Relaxed structures from a DFT study of these cases:
- an O vacancy with Mg in place of Hf beside it near the interface of amorphous HfO2 on amorphous SiO2
- an O vacancy near the interface of amorphous HfO2 on amorphous SiO2

They can include metastable forms and reference structures, such as a clean host or a free molecule. Learned potentials proposed many of the starting structures, and made any amorphous part.

A periodic cell (Hf39MgO149Si35, charge +1, net moment 1 μB), relaxed in r2SCAN:
224
Lattice="11 0 0 0 11 0 0 0 24.3671" pbc="T T T"
O 6.997 3.618 0.128
Hf 8.005 7.34 0.119
Si 7.974 2.302 0.186
Hf 3.215 10.695 0.29
O 0.706 8.594 0.496
O 1.128 3.252 0.583
O 7.017 1.168 0.936
Hf 4.299 7.57 0.911
O 9.296 2.749 1.057
Hf 10.562 4.641 1.131
O 1.492 0.207 1.347
O 8.683 5.716 1.308
O 6.216 8.025 1.273
Hf 10.736 10.2 1.281
O 8.993 8.635 1.477
Hf 7.276 10.033 1.551
O 3.923 0.804 1.898
O 3.365 9.231 1.94
O 9.072 0.126 2.034
Hf 2.197 2.091 2.066
O 0.519 5.953 2.338
O 4.17 3.27 2.384
O 3.365 6.668 2.452
Hf 5.649 1.874 2.626
O 7.371 2.909 2.933
O 0.24 1.685 3.038
Hf 7.774 4.905 2.972
O 0.19 9.073 3.015
O 5.814 10.743 2.958
Hf 9.266 1.893 3.119
O 9.759 4.139 3.194
Hf 1.662 7.642 3.279
O 1.748 3.662 3.355
O 5.843 5.42 3.42
O 7.613 9.23 3.421
Hf 3.841 4.93 3.519
Hf 9.351 8.27 3.587
Hf 3.716 10.441 3.57
O 2.594 1.057 3.985
O 8.197 6.608 4.037
Hf 0.299 5.039 4.328
O 8.266 0.612 4.461
O 2.808 8.752 4.534
O 5.427 1.65 4.609
O 2.172 6.002 4.585
O 10.93 7.12 4.614
Hf 6.701 10.196 4.93
Hf 1.11 2.075 4.971
O 9.944 2.424 5.253
O 3.858 3.866 5.251
O 7.437 4.391 5.256
O 4.679 10.24 5.34
Hf 6.572 6.279 5.429
O 6.18 8.255 5.455
O 9.239 8.947 5.528
O 0.287 0.245 5.566
O 4.508 6.321 5.57
O 1.236 3.919 5.802
O 10.023 5.244 5.961
Hf 9.272 0.435 6.197
Hf 4.435 2.181 6.241
Hf 4.218 8.345 6.198
Hf 8.818 3.713 6.446
Hf 2.765 5.231 6.489
Hf 9.988 7.29 6.517
O 2.364 1.544 6.66
O 7.405 10.656 6.795
O 7.991 6.647 6.95
O 8.378 1.905 7.241
O 0.417 8.606 7.157
Hf 1.243 10.664 7.215
O 5.89 2.915 7.439
O 2.794 9.437 7.381
O 0.992 5.925 7.581
O 3.314 6.881 7.658
O 4.733 0.705 7.758
O 3.442 3.797 7.81
O 10.387 0.003 7.977
O 5.077 8.735 8.018
O 5.782 5.744 8.231
Hf 6.763 1.03 8.298
O 0.436 3.037 8.277
O 8.943 4.303 8.455
Hf 1.644 7.743 8.521
Hf 2.262 2.428 8.787
Hf 7.743 6.086 8.939
O 9.782 6.795 8.936
O 2.148 0.409 8.973
Hf 4.037 10.254 9.028
Hf 10.957 4.753 9.062
Hf 5.196 3.906 9.214
Hf 4.785 7.215 9.427
O 6.147 10.491 9.576
O 8.53 1.072 9.692
O 6.853 7.624 9.792
O 3.118 8.427 9.761
O 0.427 9.096 9.809
O 6.338 2.307 9.852
Hf 10.13 10.821 9.94
O 3.827 2.63 10.061
O 1.029 6.404 10.088
O 6.979 4.641 10.198
Hf 8.186 2.994 10.433
O 1.569 3.896 10.434
O 3.921 5.565 10.354
O 9.038 9.245 10.678
O 10.013 3.89 10.816
Hf 10.412 7.637 10.754
Hf 7.018 9.356 10.939
O 10.995 1.09 11.101
O 3.978 10.751 11.169
O 5.065 8.424 11.281
O 8.827 6.553 11.514
Mg 4.073 1.633 11.679
Hf 2.23 5.647 11.661
Hf 0.465 2.849 11.824
Si 4.174 9.482 12.156
O 7.42 10.885 12.175
O 7.952 2.496 12.352
O 0.711 7.104 12.377
O 2.325 1.918 12.48
O 7.233 8.156 12.85
O 5.65 1.776 12.921
O 2.806 9.071 12.893
Si 7.217 1.217 13.016
O 1.083 4.489 13.01
Si 8.362 6.954 12.999
O 3.386 6.218 13.18
O 5.244 9.807 13.386
O 9.621 7.694 13.71
Si 1.722 1.507 13.939
O 0.353 2.419 13.93
O 7.74 5.809 13.93
Si 0.175 7.247 13.938
O 1.335 10.949 14.013
Si 6.244 8.72 14.078
Si 2.053 9.53 14.265
O 9.579 4.077 14.439
Si 0.222 4.27 14.534
Si 4.302 6.214 14.499
O 5.421 7.418 14.511
O 7.621 0.985 14.555
O 4.963 4.726 14.636
O 0.928 8.465 14.649
O 0.309 5.926 14.797
O 2.797 1.884 15.049
Si 8.337 4.857 15.118
O 7.256 9.425 15.123
O 3.117 9.629 15.458
O 7.159 3.901 15.699
Si 7.87 10.852 15.678
Si 5.556 3.943 15.945
O 3.533 6.467 15.917
O 0.695 3.843 16.036
O 9.427 10.887 16.142
O 5 2.438 16.187
O 8.833 5.795 16.342
Si 3.494 1.943 16.509
O 0.498 1.336 16.944
O 7.083 0.197 17.035
Si 3.481 9.952 16.992
O 5.035 9.665 17.202
O 3.356 0.531 17.253
Si 1.012 2.872 17.277
O 4.998 4.735 17.257
Si 4.252 6.176 17.35
Si 10.147 0.57 17.443
O 2.623 2.934 17.442
O 5.476 7.179 17.641
Si 8.975 5.737 17.948
O 2.616 9.05 18
Si 6.271 10.241 18.036
O 9.258 1.702 18.208
O 10.312 6.502 18.429
O 8.883 4.221 18.461
O 3.167 6.457 18.515
O 7.103 8.949 18.551
O 10.41 10.443 18.575
O 0.304 3.286 18.676
O 7.765 6.444 18.693
Si 6.554 7.446 18.803
Si 9.742 3.01 19.045
Si 2.661 7.886 19.131
O 5.913 0.112 19.343
O 1.204 7.7 19.722
Si 10.689 7.201 19.836
Si 9.852 10.126 20.072
O 9.808 8.518 20.209
O 5.938 7.183 20.273
O 3.641 8.378 20.34
O 8.377 10.726 20.339
Si 6.922 0.382 20.577
O 9.518 2.841 20.648
O 7.065 1.972 20.776
O 10.486 6.12 21.04
Si 4.689 7.515 21.234
O 10.846 10.833 21.151
Si 8.207 2.763 21.601
O 3.889 6.201 21.738
O 6.241 10.767 21.899
O 7.67 4.231 22.006
O 1 7.482 22.541
O 5.326 8.361 22.481
Si 0.352 0.273 22.613
O 0.907 1.816 22.613
Si 10.638 6.538 22.605
O 2.523 4.053 22.801
O 5.121 4.143 22.763
Si 3.805 5.077 22.92
O 8.44 1.971 23.021
O 1.664 10.241 22.963
O 9.376 7.39 23.106
Si 6.067 9.691 23.058
Si 6.616 4.56 23.202
Si 1.876 2.756 23.535
Si 1.542 8.623 23.506
O 6.718 6.095 23.621
O 10.794 5.318 23.667
O 7.459 9.352 23.835
O 10.35 10.94 23.809
O 3.114 8.58 23.897
O 2.978 1.748 24.185
O 3.859 5.881 24.317
O 5.169 10.296 24.274

A periodic cell (Hf39MgO149Si35, charge -2), relaxed in r2SCAN:
224
Lattice="11 0 0 0 11 0 0 0 24.3671" pbc="T T T"
O 7.026 3.686 0.058
Si 7.982 2.367 0.19
Hf 8.056 7.326 0.196
Hf 3.332 10.781 0.201
O 1.254 3.236 0.559
O 0.793 8.759 0.562
O 6.998 1.256 0.905
Hf 4.331 7.618 0.906
O 9.3 2.789 1.073
O 1.648 0.293 1.193
Hf 10.596 4.596 1.174
O 6.253 7.987 1.225
O 9.047 8.705 1.409
Hf 10.823 10.436 1.401
O 8.736 5.801 1.508
Hf 7.262 10.073 1.49
O 3.978 0.898 1.856
O 3.446 9.286 1.881
O 8.983 0.143 1.967
Hf 2.209 2.082 2.105
O 0.666 5.843 2.279
O 4.157 3.384 2.512
O 3.463 6.707 2.466
Hf 5.646 1.956 2.686
O 0.144 1.319 2.833
O 5.843 10.777 2.916
O 7.38 2.995 2.982
O 0.223 9.144 2.993
Hf 9.239 1.867 3.129
O 9.836 4.091 3.23
Hf 1.661 7.639 3.24
Hf 7.922 4.957 3.303
O 7.546 9.107 3.299
O 1.478 3.408 3.419
Hf 9.359 8.278 3.424
Hf 3.753 10.449 3.518
Hf 4.039 5.091 3.693
O 6.004 5.487 3.667
O 2.519 0.966 3.92
Hf 0.407 4.977 4.341
O 8.409 6.667 4.337
O 8.197 0.569 4.364
O 10.96 7.11 4.401
O 2.776 8.758 4.473
O 5.309 1.654 4.589
O 2.212 5.967 4.571
Hf 6.699 10.056 4.87
Hf 1.143 1.948 5.058
O 10.039 2.288 5.156
O 4.712 10.15 5.232
O 3.883 3.86 5.291
O 9.288 9.091 5.304
O 7.721 4.43 5.456
O 6.174 8.133 5.484
O 4.477 6.281 5.582
O 0.315 0.127 5.72
O 1.296 3.868 5.815
Hf 6.553 6.182 5.816
O 10.212 5.305 6.021
Hf 9.226 0.291 6.095
Hf 9.871 7.304 6.231
Hf 4.155 8.364 6.203
Hf 4.454 2.163 6.34
O 2.423 1.621 6.64
Hf 9.185 3.585 6.633
Hf 2.789 5.139 6.599
O 7.328 10.621 6.685
O 8.415 1.814 7.139
O 8.104 6.822 7.074
O 0.506 8.046 7.119
Hf 0.86 10.096 7.317
O 2.798 9.676 7.404
O 4.915 0.541 7.53
O 5.936 2.875 7.47
O 3.246 6.965 7.535
O 9.815 10.278 7.783
O 3.459 3.685 7.903
O 5.117 8.728 7.929
O 0.003 3.085 7.967
O 1.274 5.512 7.987
O 5.904 5.798 7.973
Hf 6.786 1.016 8.229
O 8.798 4.249 8.493
Hf 1.901 2.263 8.582
O 0.852 0.518 8.732
Hf 1.694 7.409 8.8
Hf 7.802 6.043 8.966
Hf 4.079 10.362 9.04
Hf 5.157 3.928 9.247
Hf 10.849 4.642 9.242
O 9.806 6.505 9.234
O 3.353 1.265 9.443
Hf 4.912 7.324 9.355
O 8.497 1.125 9.639
O 0.461 8.944 9.576
O 6.156 10.463 9.558
O 3.211 8.426 9.7
O 6.948 7.599 9.812
Hf 10.092 10.837 9.772
O 6.127 2.238 9.9
O 3.938 5.65 10.017
O 6.869 4.67 10.213
O 1.386 3.531 10.262
O 1.094 6.24 10.439
Hf 7.989 2.929 10.583
O 9.093 9.268 10.679
O 9.867 3.729 10.889
Hf 10.442 7.661 10.872
Hf 7.073 9.388 10.982
O 10.817 0.895 11.22
O 3.888 10.595 11.205
O 5.158 8.356 11.281
Mg 4.093 1.673 11.385
Hf 2.708 4.879 11.427
O 8.989 6.639 11.892
Hf 0.273 2.624 11.951
Si 4.183 9.35 12.158
O 7.27 10.911 12.159
O 2.339 2.089 12.305
O 7.828 2.433 12.428
O 0.392 7.856 12.555
O 5.323 1.644 12.866
Si 6.834 1.241 13.001
O 0.989 4.388 13.014
O 3.566 5.778 12.987
O 7.273 8.222 12.979
O 2.94 8.692 12.982
Si 8.408 7.071 13.31
O 5.189 9.746 13.413
Si 1.938 1.521 13.789
O 0.369 1.895 13.827
O 2.166 10.946 13.939
Si 0.084 7.651 14.11
Si 6.154 8.681 14.124
O 7.719 5.882 14.167
O 9.665 4.201 14.323
O 9.474 7.822 14.284
Si 2.339 9.411 14.314
Si 4.367 6.01 14.354
O 5.369 7.305 14.396
O 7.338 0.944 14.547
Si 0.261 4.631 14.458
O 5.141 4.612 14.647
O 0.458 6.215 14.729
O 2.829 2.265 14.903
O 0.954 8.783 14.862
Si 8.41 4.804 15.165
O 7.021 9.395 15.298
O 3.373 9.28 15.561
O 3.507 6.274 15.736
Si 7.602 10.893 15.705
O 7.267 3.833 15.817
O 0.71 3.938 15.86
Si 5.644 3.909 16.011
O 9.155 10.955 16.228
O 4.975 2.464 16.334
Si 3.416 2.03 16.376
O 9.109 5.553 16.42
O 3.117 0.528 16.868
O 0.288 1.452 16.851
O 6.79 0.298 17.047
Si 3.347 9.954 17.019
Si 0.901 2.957 17.119
Si 4.246 6.225 17.182
O 5.088 4.827 17.258
Si 9.975 0.679 17.428
O 2.501 2.914 17.393
O 5.403 7.342 17.403
O 4.746 9.811 17.746
Si 8.973 5.756 18
O 2.334 9.137 17.988
O 9.128 1.828 18.236
Si 6.145 10.393 18.189
O 3.148 6.563 18.329
O 7.701 6.619 18.347
O 0.174 3.46 18.491
O 10.273 6.54 18.529
Si 6.465 7.555 18.603
O 7.015 9.077 18.565
O 10.344 10.592 18.585
O 8.736 4.358 18.763
Si 2.611 7.933 19.046
Si 9.692 3.108 19.065
O 5.947 0.284 19.506
O 1.25 7.608 19.791
Si 10.706 7.234 19.913
O 5.871 7.142 20.055
Si 9.882 10.213 20.097
O 3.645 8.435 20.206
O 9.889 8.603 20.228
O 8.399 10.761 20.424
Si 6.998 0.509 20.693
O 9.663 2.864 20.679
O 7.191 2.096 20.813
O 10.49 6.169 21.12
Si 4.705 7.575 21.089
O 10.88 10.915 21.167
Si 8.351 2.855 21.639
O 3.91 6.292 21.674
O 7.809 4.33 21.997
O 6.327 10.952 22.041
O 5.407 8.485 22.251
Si 0.411 0.335 22.635
O 0.977 1.874 22.59
O 5.2 4.251 22.642
Si 10.669 6.563 22.691
O 1.035 7.496 22.652
O 2.594 4.117 22.761
Si 3.867 5.159 22.855
O 1.711 10.28 22.919
O 8.539 2.047 23.044
Si 6.152 9.705 23.025
Si 6.688 4.639 23.143
O 9.421 7.425 23.171
Si 2 2.783 23.491
O 6.782 6.168 23.558
Si 1.583 8.697 23.554
O 10.782 5.303 23.708
O 3.183 8.637 23.843
O 7.523 9.315 23.785
O 10.433 0.037 23.854
O 3.165 1.757 23.959
O 3.923 5.946 24.255
O 5.287 10.226 24.31

A periodic cell (Hf39MgO149Si35, charge -2), relaxed in r2SCAN:
224
Lattice="11 0 0 0 11 0 0 0 24.3671" pbc="T T T"
O 7.019 3.681 0.037
Si 7.97 2.358 0.174
Hf 8.053 7.314 0.196
Hf 3.336 10.782 0.195
O 1.266 3.231 0.559
O 0.79 8.754 0.564
O 6.984 1.247 0.884
Hf 4.319 7.61 0.916
O 9.288 2.778 1.057
O 1.644 0.286 1.166
Hf 10.579 4.585 1.163
O 6.243 7.973 1.219
O 9.038 8.691 1.408
Hf 10.815 10.436 1.402
O 8.73 5.781 1.491
Hf 7.248 10.059 1.483
O 3.96 0.891 1.855
O 3.442 9.281 1.885
O 8.963 0.128 1.957
Hf 2.181 2.063 2.111
O 0.651 5.826 2.271
O 4.141 3.377 2.51
O 3.442 6.694 2.467
Hf 5.625 1.946 2.674
O 0.123 1.294 2.782
O 5.827 10.761 2.907
O 7.36 2.98 2.966
O 0.213 9.147 2.994
Hf 9.222 1.852 3.113
O 9.817 4.071 3.219
Hf 1.645 7.638 3.247
Hf 7.904 4.94 3.303
O 7.529 9.093 3.291
O 1.455 3.382 3.425
Hf 9.349 8.275 3.423
Hf 3.742 10.437 3.527
Hf 4.013 5.076 3.698
O 5.98 5.475 3.669
O 2.49 0.942 3.922
O 8.169 0.56 4.349
Hf 0.388 4.968 4.321
O 8.386 6.664 4.319
O 10.94 7.108 4.39
O 2.766 8.742 4.479
O 5.257 1.626 4.568
O 2.189 5.957 4.573
Hf 6.682 10.038 4.859
Hf 1.134 1.928 5.081
O 10.033 2.24 5.127
O 4.696 10.131 5.243
O 3.842 3.842 5.291
O 9.263 9.085 5.308
O 7.715 4.418 5.422
O 6.147 8.116 5.477
O 4.446 6.268 5.593
O 0.305 0.091 5.719
O 1.251 3.859 5.812
Hf 6.526 6.163 5.794
O 10.185 5.305 5.978
Hf 9.223 0.273 6.068
Hf 9.834 7.283 6.233
Hf 4.147 8.343 6.229
Hf 4.41 2.135 6.324
Hf 9.2 3.573 6.608
Hf 2.736 5.129 6.604
O 2.392 1.617 6.658
O 7.311 10.615 6.667
O 8.428 1.797 7.135
O 8.045 6.824 7.055
O 0.475 8.032 7.107
Hf 0.84 10.069 7.333
O 5.919 2.87 7.396
O 2.786 9.653 7.414
O 4.917 0.521 7.531
O 3.254 6.926 7.592
O 9.775 10.316 7.799
O 3.41 3.665 7.895
O 10.976 3.095 7.977
O 1.218 5.522 7.965
O 5.854 5.765 7.981
O 5.11 8.687 7.965
Hf 6.797 1.016 8.185
O 8.783 4.319 8.37
O 0.808 0.533 8.689
Hf 1.848 2.267 8.653
Hf 1.66 7.404 8.808
Hf 7.765 6.002 8.942
Hf 4.094 10.338 9.027
Hf 5.118 3.945 9.151
O 9.719 6.542 9.196
Hf 10.784 4.661 9.262
O 3.302 1.19 9.433
Hf 4.841 7.263 9.4
O 0.457 8.99 9.523
O 6.212 10.457 9.567
O 8.433 1.196 9.716
O 3.195 8.435 9.736
O 5.999 2.195 9.796
O 6.91 7.546 9.848
Hf 10.081 10.912 9.753
O 3.907 5.548 10.068
O 6.836 4.594 10.201
O 1.301 3.551 10.29
O 0.948 6.309 10.385
O 9.073 9.29 10.566
Hf 7.725 2.825 10.799
O 9.605 3.796 10.815
Hf 10.418 7.69 10.822
Hf 7.081 9.325 10.943
O 10.977 1.013 11.111
Mg 4.398 1.72 11.211
O 4.076 10.672 11.236
O 5.156 8.335 11.294
Hf 2.804 4.479 11.496
O 9.044 6.645 11.94
Hf 10.735 2.628 12.122
Si 4.236 9.377 12.157
O 6.354 2.078 12.302
O 7.564 10.734 12.274
O 2.855 2.4 12.375
O 0.366 8.036 12.491
O 8.774 2.082 12.565
Si 7.481 1.143 13.006
O 0.908 4.287 12.969
O 3.567 5.639 13.001
O 7.278 8.174 12.996
O 2.979 8.729 12.953
Si 8.459 7.089 13.347
O 5.26 9.775 13.407
Si 2.167 1.667 13.667
O 2.439 0.068 13.758
O 0.576 1.828 13.754
Si 0.125 7.767 14.04
Si 6.171 8.66 14.127
O 7.777 5.91 14.236
Si 2.392 9.541 14.237
O 9.699 4.207 14.32
Si 4.364 5.971 14.341
O 9.518 7.877 14.306
Si 0.3 4.695 14.422
O 5.335 7.306 14.38
O 7.401 0.942 14.608
O 0.523 6.291 14.588
O 5.202 4.608 14.682
O 0.983 8.936 14.772
O 2.922 2.323 14.94
Si 8.465 4.814 15.209
O 7.049 9.378 15.308
O 3.378 9.377 15.521
O 3.499 6.236 15.723
O 0.763 4.017 15.828
Si 7.663 10.844 15.755
O 7.314 3.851 15.867
Si 5.684 3.929 16.064
O 9.223 10.941 16.236
Si 3.437 2.072 16.428
O 5.015 2.481 16.41
O 9.236 5.508 16.444
O 0.297 1.527 16.825
O 3.089 0.576 16.914
Si 3.349 9.996 17.001
O 6.872 0.278 17.089
Si 0.913 3.032 17.096
Si 4.209 6.22 17.18
O 5.109 4.859 17.288
Si 10.014 0.725 17.429
O 2.507 2.979 17.411
O 5.311 7.386 17.427
O 4.769 9.873 17.683
Si 8.975 5.783 18.002
O 2.365 9.132 17.954
O 9.141 1.875 18.206
O 7.643 6.614 18.165
Si 6.154 10.394 18.211
O 3.081 6.527 18.308
O 0.157 3.538 18.455
O 10.227 6.619 18.549
Si 6.433 7.535 18.583
O 6.982 9.057 18.602
O 10.391 10.653 18.595
O 8.723 4.408 18.804
Si 2.613 7.927 19.019
Si 9.692 3.152 19.055
O 5.934 0.291 19.517
O 1.249 7.66 19.784
Si 10.706 7.285 19.931
O 5.901 7.072 20.046
O 3.693 8.405 20.145
Si 9.896 10.262 20.097
O 9.894 8.654 20.243
O 8.403 10.802 20.379
Si 7.001 0.53 20.691
O 9.67 2.874 20.663
O 7.189 2.118 20.798
O 10.495 6.198 21.115
Si 4.729 7.552 21.065
O 10.88 10.957 21.173
Si 8.358 2.865 21.628
O 3.909 6.295 21.666
O 7.821 4.341 21.987
O 6.357 10.96 22.044
O 5.422 8.495 22.202
Si 0.413 0.344 22.648
O 0.978 1.881 22.598
O 5.205 4.255 22.617
Si 10.674 6.562 22.695
O 1.041 7.491 22.655
O 2.6 4.116 22.757
Si 3.871 5.158 22.848
O 1.706 10.275 22.915
O 8.536 2.046 23.026
Si 6.159 9.699 23.011
Si 6.689 4.642 23.127
O 9.426 7.42 23.178
Si 2.013 2.781 23.492
O 6.779 6.17 23.539
Si 1.583 8.695 23.559
O 10.784 5.289 23.693
O 3.185 8.634 23.841
O 7.522 9.299 23.777
O 10.424 0.036 23.853
O 3.182 1.746 23.932
O 3.931 5.943 24.247
O 5.287 10.214 24.293

A periodic cell (Hf39MgO149Si35, charge -1, net moment 1 μB), relaxed in r2SCAN:
224
Lattice="11 0 0 0 11 0 0 0 24.3671" pbc="T T T"
O 7.019 3.672 0.047
Si 7.973 2.351 0.172
Hf 8.056 7.313 0.185
Hf 3.331 10.769 0.192
O 1.259 3.225 0.563
O 0.783 8.741 0.554
O 6.988 1.238 0.891
Hf 4.327 7.603 0.908
O 9.291 2.769 1.06
Hf 10.59 4.576 1.146
O 1.643 0.265 1.181
O 6.25 7.973 1.233
O 9.037 8.683 1.415
Hf 10.812 10.416 1.391
O 8.736 5.778 1.49
Hf 7.245 10.043 1.485
O 3.959 0.875 1.861
O 3.425 9.258 1.891
O 8.965 0.115 1.964
Hf 2.181 2.046 2.103
O 0.667 5.807 2.267
O 4.157 3.369 2.515
O 3.455 6.679 2.466
Hf 5.632 1.934 2.66
O 0.129 1.283 2.801
O 5.822 10.746 2.908
O 7.363 2.977 2.966
O 0.22 9.13 2.993
Hf 9.227 1.839 3.106
O 9.821 4.063 3.218
Hf 1.655 7.623 3.235
Hf 7.914 4.933 3.266
O 7.539 9.097 3.312
O 1.464 3.362 3.43
Hf 9.354 8.272 3.425
Hf 3.736 10.42 3.522
Hf 4.031 5.07 3.689
O 5.994 5.483 3.659
O 2.498 0.931 3.931
Hf 0.402 4.944 4.307
O 8.378 6.656 4.329
O 8.175 0.553 4.365
O 10.943 7.083 4.378
O 2.773 8.714 4.489
O 5.29 1.611 4.569
O 2.203 5.938 4.575
Hf 6.673 10.059 4.857
Hf 1.133 1.906 5.081
O 10.033 2.222 5.13
O 3.858 3.833 5.295
O 9.3 9.075 5.322
O 4.684 10.132 5.252
O 7.705 4.407 5.412
O 6.153 8.132 5.486
O 4.473 6.259 5.597
O 0.317 0.081 5.778
O 1.264 3.837 5.815
Hf 6.554 6.18 5.754
O 10.198 5.272 5.973
Hf 9.233 0.257 6.076
Hf 9.857 7.256 6.213
Hf 4.149 8.334 6.22
Hf 4.419 2.121 6.298
Hf 9.163 3.559 6.567
Hf 2.735 5.109 6.587
O 2.412 1.6 6.658
O 7.311 10.604 6.681
O 8.427 1.78 7.143
O 8.075 6.808 7.066
O 0.486 7.983 7.125
O 5.937 2.879 7.377
O 2.787 9.658 7.434
Hf 0.825 10.014 7.378
O 4.921 0.525 7.546
O 3.239 6.915 7.573
O 9.771 10.322 7.841
O 3.422 3.657 7.901
O 10.973 3.018 7.965
O 1.229 5.469 7.995
O 5.882 5.735 7.993
O 5.105 8.675 7.979
Hf 6.806 0.992 8.188
O 8.795 4.3 8.352
Hf 1.845 2.211 8.628
O 0.848 0.462 8.778
Hf 1.682 7.332 8.833
Hf 7.818 6 8.947
Hf 5.163 3.97 9.042
Hf 4.086 10.337 9.017
Hf 10.789 4.567 9.241
O 9.792 6.479 9.251
Hf 4.864 7.257 9.412
O 3.348 1.246 9.472
O 0.476 8.91 9.535
O 6.214 10.45 9.584
O 8.408 1.194 9.731
O 3.205 8.388 9.748
O 5.96 2.23 9.791
O 6.939 7.545 9.839
Hf 10.06 10.909 9.79
O 3.924 5.511 10.057
O 6.853 4.596 10.19
O 1.316 3.494 10.251
O 1.081 6.197 10.493
O 9.103 9.26 10.604
Hf 7.696 2.824 10.804
O 9.592 3.77 10.813
Hf 10.446 7.657 10.852
Hf 7.094 9.31 10.959
O 10.885 1.019 11.183
Mg 4.413 1.636 11.24
O 4.056 10.633 11.209
O 5.172 8.309 11.299
Hf 2.586 4.671 11.506
O 9.051 6.652 11.966
Si 4.238 9.352 12.148
Hf 10.638 2.626 12.198
O 6.278 2.039 12.281
O 2.909 2.504 12.34
O 7.581 10.748 12.261
O 0.404 8.012 12.501
O 8.685 2.127 12.614
O 0.873 4.371 12.93
Si 7.413 1.136 13.017
O 3.492 5.697 13.006
O 7.282 8.193 13.004
O 2.978 8.74 12.957
Si 8.469 7.12 13.368
O 5.271 9.787 13.376
Si 2.231 1.733 13.625
O 2.461 0.118 13.674
O 0.643 1.915 13.752
Si 0.138 7.809 14.057
Si 6.163 8.674 14.13
Si 2.397 9.605 14.213
O 9.698 4.23 14.289
Si 4.33 6.001 14.342
O 7.786 5.951 14.262
O 9.529 7.928 14.305
Si 0.292 4.742 14.422
O 5.314 7.324 14.358
O 7.327 0.936 14.613
O 0.522 6.332 14.618
O 5.167 4.631 14.657
O 0.982 9.01 14.75
O 2.983 2.338 14.917
Si 8.464 4.824 15.207
O 7.03 9.387 15.318
O 3.378 9.45 15.497
O 3.475 6.27 15.721
O 7.297 3.866 15.829
O 0.767 4.031 15.798
Si 7.643 10.856 15.769
Si 5.668 3.953 16.042
O 9.212 10.978 16.211
Si 3.444 2.095 16.427
O 5.021 2.505 16.416
O 9.256 5.475 16.448
O 0.285 1.552 16.81
O 3.077 0.608 16.925
Si 3.346 10.028 16.997
O 6.881 0.29 17.116
Si 0.903 3.055 17.082
Si 4.19 6.242 17.178
O 5.101 4.888 17.262
Si 10.001 0.75 17.419
O 2.499 3.013 17.384
O 5.283 7.412 17.429
O 4.77 9.901 17.665
O 2.371 9.138 17.934
Si 8.965 5.794 17.997
O 7.623 6.623 18.102
O 9.131 1.904 18.193
Si 6.148 10.403 18.228
O 3.059 6.53 18.305
O 0.143 3.567 18.434
O 10.207 6.647 18.539
Si 6.424 7.539 18.571
O 6.971 9.061 18.609
O 10.37 10.675 18.584
O 8.711 4.434 18.821
Si 2.607 7.938 19.011
Si 9.683 3.175 19.051
O 5.918 0.292 19.536
O 1.237 7.691 19.772
Si 10.696 7.305 19.921
O 5.906 7.062 20.034
O 3.696 8.402 20.135
Si 9.886 10.278 20.09
O 9.88 8.67 20.238
O 8.395 10.819 20.381
Si 6.991 0.54 20.703
O 9.667 2.881 20.657
O 7.18 2.128 20.808
O 10.492 6.209 21.1
Si 4.733 7.546 21.054
O 10.878 10.962 21.167
Si 8.358 2.87 21.627
O 3.916 6.291 21.663
O 7.827 4.345 22.002
O 6.358 10.967 22.061
O 5.426 8.492 22.193
Si 0.412 0.343 22.642
O 0.981 1.878 22.599
O 5.206 4.248 22.624
O 1.047 7.484 22.645
Si 10.678 6.558 22.681
O 2.602 4.112 22.762
Si 3.874 5.155 22.844
O 1.705 10.273 22.916
O 8.54 2.045 23.026
Si 6.157 9.694 23.009
Si 6.689 4.636 23.135
O 9.432 7.415 23.175
Si 2.011 2.78 23.494
O 6.772 6.163 23.557
Si 1.582 8.687 23.551
O 10.787 5.284 23.682
O 3.183 8.63 23.842
O 7.519 9.292 23.78
O 10.426 0.035 23.853
O 3.171 1.745 23.962
O 3.93 5.941 24.245
O 5.283 10.196 24.3
